First-principles data

pristine W(110), surface W atom (bonded to 10 W, and to 2 C of the adsorbate; 0.2 Å above the adsorbate-free surface's top heavy atom) beside the adsorbed product of the step Ru(dmbd)(CO)3 → Ru(dmbd)(CO)2* + CO* (dmbd = 2,3-dimethylbutadiene), adsorption density 0.88 nm⁻² | RPBE ΔSCF on r2SCAN+rVV10 geometries (remark: its lab check passed, but had no case like this; the product may have lower forms) | W 4f7/2 core-level binding energy relative to E_F (calibrated against one experimental peak) 31.43 eV | W 4f7/2 binding energy shift relative to the substrate peak 0.04 eV